Ti2AlC MAX phase, Zr atom occupying a Ti lattice site, 1/16 substitution by LAK => average DOS within approximately ±0.4 eV of the Fermi level 0.333 states/eV per atom
triclinic Fe4Pt4Ni3Pd (P1, No. 1) by PBEsol => average DOS within approximately ±0.4 eV of the Fermi level 0.970 states/eV per atom, spin polarization ratio near the Fermi energy -50.10 %, maximum spin magnetic moment on a single atom 2.981 μ_B
trigonal In5GaN3As3 (P31m, No. 157), Ge atom occupying an In lattice site (3-fold site), 20% Ge doping by LDA => average DOS within approximately ±0.4 eV of the Fermi level 0.178 states/eV per atom
hexagonal Zr3W2Si3 (P6_3/mcm, No. 193), neutral Si monovacancy, cell size N_atoms = 32 by revPBE => average DOS within approximately ±0.4 eV of the Fermi level 0.533 states/eV per atom
trigonal SnGeSi (P-3m1, No. 164), B atom occupying a Si lattice site, 1/8 substitution by PBEsol => average DOS within approximately ±0.4 eV of the Fermi level 0.125 states/eV per atom
In2AlP3 (P-3m1), neutral In vacancy, 24-atom cell by PBEsol => average DOS within approximately ±0.4 eV of the Fermi level 0.521 states/eV per atom
orthorhombic ordered Zr0.5Ti0.5Si2 (F222, No. 22), W atom occupying a Ti lattice site, 16.7% W doping by optB88-vdW => average DOS within approximately ±0.4 eV of the Fermi level 0.338 states/eV per atom
rhombohedral ordered Sn0.1Ge0.7Si0.2 (R3m, No. 160) by PBEsol => average DOS within approximately ±0.4 eV of the Fermi level 0.070 states/eV per atom
cubic RbSbO3 (Pm-3m, No. 221) by r2SCAN (remark: doubtful) => average DOS within approximately ±0.4 eV of the Fermi level 0.070 states/eV per atom
hexagonal ordered Hf0.5Zr0.5N (P-6m2, No. 187), P atom occupying a N lattice site (site 2 of 4), 12.5% P doping by r2SCAN => average DOS within approximately ±0.4 eV of the Fermi level 0.248 states/eV per atom
monoclinic SnPtTe4 (P2/m, No. 10) by PBE+D3(BJ) => average DOS within approximately ±0.4 eV of the Fermi level 0.400 states/eV per atom
orthorhombic Na4Fe3ZnAs4 (Pmm2, No. 25), Pb atom occupying an As lattice site (next to 3 Fe and 1 Zn), 12.5% Pb doping by PBE => average DOS within approximately ±0.4 eV of the Fermi level 0.597 states/eV per atom, spin polarization ratio near the Fermi energy -31.72 %, M_tot per cell 16.28 μ_B, maximum spin magnetic moment on a single atom 2.673 μ_B